Computed values

Within r2SCAN+U, the (100) surface of Sr3ZnCoO6 (C2/c) (ending in O over Sr and, on the other side, ending in O over SrZn) is found to have an average surface energy of 1.01 J/m², an occupied surface-state energy referenced to the valence band top of 0.17 eV, a lowest empty surface level below the bottom of the conduction band of 0.40 eV and a mean direction-averaged surface stress (tensile positive) of 0.7 N/m.